zinc-blende SiGe in F-43m, missing Ge atom next to B replacing Si, chemically ordered alloy, total spin moment of 1 μ_B in the 0 charge state and 0 μ_B in the -1 charge state / DFT (r2SCAN) (remark: the same atoms are lower as another defect; the spin is unsure) / mass-weighted structural difference ΔQ = (Σ mi ΔR_i²)^½ between charge states 0 and -1: 5.21 amu^½ Å / maximum ionic displacement between the 0 and -1 charge states: 0.53 angstrom
otherwise Cl-covered Si(001)-2×1, reaction AsH3(g) → AsH2* + H* (dissociative adsorption) at the two atoms of one dimer (bare Si and bare Si), 2.36 nm² cell / HSE06-D3(BJ)//r2SCAN+rVV10 with a ωB97M-V cluster correction (remark: not checked against measurements) / reactant adsorption energy (negative if bound): -1.27 eV / E(product) − E(separated reactants): -2.74 eV
non-crystalline SiO₂ with 4.1 surface OH groups per square nanometer, MoO2Cl2 adsorbed on a full inhibitor layer of HCOOH (bound by HCOOH + OH* → CHO2* + H2O; 4.1 per nm²), less one molecule per cell,, cell footprint 1.45 nm² / transition-state theory on HSE06-D3(BJ)//r2SCAN+rVV10 (remark: not checked against measurements; one patch of a glass that a learned potential made; the slab has a lower form; with estimated vibrations) / Arrhenius desorption activation energy of the intact molecule at 400 °C: 1.11 eV / log10 of the molecular desorption rate constant in s⁻¹ at 250 °C: 7.2 / log10 of the molecular desorption rate constant in s⁻¹ at 400 °C: 9.7 / log10 of the molecular desorption rate constant in s⁻¹ at 550 °C: 11.2
wurtzite GaN with Hf on 18.8% of the cation sites and compensating vacancies on 6.25% of the cation sites, stress-free, one quasi-random Ga36Hf9N48 cell, single domain / hybrid DFT (HSE06) (remark: the same calculation in r2SCAN+rVV10 missed its lab check) / piezoelectric modulus d31: -2.8 pm/V / piezoelectric modulus d15: -3.3 pm/V
the reaction AlH(CH3)2* → AlH(CH3)* + CH3* on Al-terminated θ-CuAl2(001) precovered with 21.9 Cu per nm², 1.46 nm² cell / harmonic transition-state theory on r2SCAN+rVV10//rev-vdW-DF2 (remark: the same calculation in rev-vdW-DF2 missed its lab check on clean surfaces' barriers; the surface itself rearranges; the layer rearranges into a lower form than its reference; it may split as it lands; the layer has a lower arrangement that the search missed; counts from the reactant's rearranged layer; the top may be too high, as its layer is in a higher form than the reactant's; the layer is metastable) / log10 of the rate constant of the forward reaction in s⁻¹ at 200 °C: 10.4 / log10 of the rate constant of the forward reaction in s⁻¹ at 300 °C: 11.0 / log10 of the rate constant of the forward reaction in s⁻¹ at 400 °C: 11.4
crystalline Mn(CO)₅I, molecular crystal, space group Cmcm, 2 formula units per primitive cell / rev-vdW-DF2 (remark: this method missed its lab check on differences between like compounds) / ΔE_ZPE (gas minus crystal): -2.7 kJ mol⁻¹
Ce-substituted ZrO₂ with the tetragonal P42/nmc structure and an Ce cation fraction of 6.25%, +1% biaxial strain relative to the polar phase's (111) plane, lowest-energy orientation for this phase, one Zr₃₀Ce₂O₆₄ SQS cell / r2SCAN+rVV10 (remark: not checked against measurements) / orientationally averaged ε∞: 5.21
β-phase ZrF₄(100), ligand transfer F* + HI → I* + HF, which hands I to a top Zr atom (originally bonded to 6 F), simulation cell with a 1.54 nm² cross-section parallel to the surface / rev-vdW-DF2//r2SCAN+rVV10 (remark: r2SCAN+rVV10 missed its lab check on barriers; a lower path may exist) / activation energy Ea, referenced to the adsorbed state: 0.62 eV / ΔETS (relative to the separated reactants): 0.19 eV / reverse activation energy from the adsorbed products: 0.15 eV / overall energy barrier, desorption included (largest energy rise from any state to any later state): 0.84 eV
gaseous Ti(OMe)2, name: dimethoxotitanium / binary-encounter-Bethe (BEB) theory on Hartree-Fock orbitals with an ωB97M-V threshold (remark: not checked against measurements; Hartree-Fock's electronic state may differ from DFT's) / electron-impact total ionization cross section (TICS) at 50 eV: 11.4 Å² / electron-impact total ionization cross section (TICS) at 70 eV: 12.3 Å² / electron-impact total ionization cross section (TICS) at 100 eV: 12.3 Å² / electron-impact total ionization cross section (TICS) at 200 eV: 10.2 Å² / electron-impact total ionization cross section (TICS) at 500 eV: 6.21 Å² / electron-impact total ionization cross section (TICS) at 1000 eV: 3.82 Å²
HfO₂ (polar orthorhombic Pca2₁) doped with Ba on 9.38% of the cation sublattice and charge-balanced by vacancies on 4.69% of O sites, mechanically free, single Hf₂₉Ba₃O₆₁ SQS, monodomain, long axis as 1, polarization as 3, sign of P taken from the fluorite reference / DFT (r2SCAN) (remark: not checked against measurements; a more distorted form of the stress-free polar phase is lower) / C11: 292 GPa / C22: 305 GPa / C33: 302 GPa / C23: 96 GPa / C13: 83 GPa / C12: 106 GPa
Mn (isolated adatom) on HfO₂ (monoclinic, bare (-111) face), no chemical reaction with the support / rev-vdW-DF2 (remark: the same calculation in r2SCAN+rVV10 missed its lab check; rests on an intact structure that is metastable against reacting with the surface) / E_bind vs. free atom (> 0 if bound): 1.29 eV
amorphous Ta2O5 with 4.7 OH per nm², reaction O-H* + SiMe2(NMe2)2 → O-SiMe2(NMe2)* + HNMe2 (SiMe2(NMe2)2 = bis(dimethylamino)dimethylsilane), 1.27 nm² cell, gas at 10 Pa / transition-state theory on r2SCAN+rVV10 (remark: not checked against measurements; one patch of a glass that a learned potential made; the slab has a lower form; with estimated vibrations) / EA (Arrhenius) for volatile product desorption at 250 °C: 0.57 eV / base-10 logarithm of the Arrhenius A factor for release of the gaseous product from the surface, in s⁻¹, at 250 °C: 15.1 / log10 k_des (k_des in s⁻¹) for the gaseous product at 250 °C: 9.6
La on Zr's site in a stack of monoclinic ZrO2(010) between TiN(001) electrodes, 10.7 Å from the electrode's outer plane at interface 2, in the monoclinic ZrO2, at a site bonded to 7 O, 9.2×10¹³ per cm² / DFT (r2SCAN) (remark: one site in one model) / formal charge state of the defect at the electrode's EF: -1 e / electrons donated by the defect to the electrode (Bader): -0.37 / Bader partial charge of La: 2.14 e / distance from the La atom to its nearest bonded neighbour, O: 2.27 angstrom
amorphous Si3N4 with 4.3 NH2 and 4.3 NH per nm², reaction N-H* + MoCl5 → N-MoCl4* + HCl at a full inhibitor layer of pinacolborane (bound by HBpin + H* → BC6H12O2* + H2; 1.7 per nm²), less one molecule per cell,, 1.16 nm² cell / r2SCAN+rVV10 (remark: one patch of a glass that a learned potential made; the slab has a lower form) / Bader charge on the reacting H atom in the transition state: 0.46 e / Bader charge on the reacting Mo atom in the transition state: 2.12 e / Bader charge on the reacting Cl atom in the transition state: -0.69 e
amorphous In-Ga-Zn-O (In:Ga:Zn = 2:1:3), O atom (bonded to 2 In, 1 Ga and 1 Zn at 1.87 to 2.22 Å), no defects, quench #1 / r2SCAN with semicore states (remark: such values missed their lab check; a learned potential made the glass) / electric quadrupole coupling constant C_Q of the O-17 nucleus: -2.66 MHz
uncovered amorphous Al₂O₃ surface, ligand transfer O* + SF4 → O-SF3* + F*, which hands F to a top Al atom (originally bonded to 3 O), simulation cell with a 1.11 nm² cross-section parallel to the surface / RPBE//r2SCAN+rVV10 (remark: not checked against measurements; a ligand has nearly transferred in the adsorbed state; one patch of a glass that a learned potential made) / reactant adsorption energy before reaction (negative means binding): -0.21 eV